Computed values

* cubic gallium phosphide, H–Zn defect pair (Hᵢ–Zn_Ga), charge 0, C3v symmetry, atom: the defect's H, with 1 P and 1 Zn as neighbours: r2SCAN meta-GGA valence angle ∠(P–H–Zn) 179 degrees